DFT results

one Sb atom on a free-standing trigonal-prismatic (1H) WSe$_{2}$ monolayer missing two adjacent Se atoms from its upper face, as adsorbed, bottom-side approach / r²SCAN+rVV10 / net atomic charge of Sb from Bader analysis: 0.04 e / Hirshfeld spin population of Sb, N↑ − N↓: 2.69 μ_B / net magnetic moment (spin): 3 μ_B / minimum Sb–Se distance: 3.69 angstrom
single Sb atom on a pristine 2D GaS sheet, one monolayer thick and freestanding, as adsorbed / r²SCAN+rVV10 / net atomic charge of Sb from Bader analysis: 0.04 e / Hirshfeld spin population of Sb, N↑ − N↓: 2.79 μ_B / net magnetic moment (spin): 3 μ_B / minimum Sb–S distance: 3.82 angstrom
interstitially incorporated Sb in amorphous Zr$_{61}$Ni$_{39}$, starting positions at the largest voids, after relaxation, mean over sites / r²SCAN (remark: a learned potential made the glass) / atoms-in-molecules (AIM) charge on Sb in its relaxed site: -1.47 e / V$_{B}$(Sb), relaxed site: 28.0 Å3 / magnetic moment on Sb at its relaxed site: 0.0 μ_B / nearest-neighbor distance of Sb in the relaxed structure: 2.70 angstrom
hexagonal silicon carbide [P6$_{3}$mc], substitutional Sb on the Si site at the (4,2) single Shockley stacking fault on the (0001) plane, 6H stacking, Zhdanov indices ordered towards the Si face, total charge +1 e / r²SCAN / Bader charge on Sb at the site closest to the fault plane: 1.77 e / shortest interatomic distance from Sb at the site adjacent to the fault plane (closest site): 2.058 angstrom / antimony Bader net charge away from the fault (bulk-like site): 1.80 e / d$_{NN}$(Sb) far from the fault: 2.057 angstrom